With harmonic transition-state theory on rev-vdW-DF2, we obtain for on-surface decomposition of Ti(CH3CH(CH3)O)3* to Ti(CH3CH(CH3)O)2* and CH3CH(CH3)O* on Si/Ti-terminated Ti5Si3(0001) (remark: this method missed its lab check on barriers; the program warned about an electronic state) a log10(k1/s⁻¹), forward step, T = 200 °C of 7.4, a log10(k1/s⁻¹), forward step, T = 300 °C of 8.4, a log10(k1/s⁻¹), forward step, T = 400 °C of 9.1 and a log10 of the backward rate constant in site⁻¹ s⁻¹ at 300 °C and unit coverages of 1.6.